Computed values

formula	symmetry	case	method	remark	result
amorphous indium-zinc oxide (1:2 In:Zn)	-	Zn atom (bonded to 5 O; to 4 O without the defect; 2.56 Å from the defect) at an O vacancy holding one H (charge +1; as H on metal; the missing O was bonded to 2 In and 2 Zn; nearest metals Zn at 1.9 Å, In at 2.3 Å, Zn at 2.6 Å, In at 2.7 Å and Zn at 3.1 Å)	r²SCAN	such values missed their lab check; a learned potential made the glass	quadrupole coupling C_Q of ⁶⁷Zn -24.5 MHz; field-gradient asymmetry η 0.83
Ru	P63/mmc	randomly placed S atoms on Ru sites, 12.0 per 100 lattice sites	r²SCAN on PBEsol geometries	many defects may have changed form on relaxing	rough share of the projected density of states at the Fermi level (on Ru) 98 %; rough share of the projected density of states at the Fermi level (on S) 2 %